Calculations on orthorhombic C12H8N4O [#43] with r2SCAN+rVV10 yield an electron mass (along c) of 13 m_e, an electron mass (along a) of 16 m_e and an electron mass (along b) of 25 m_e.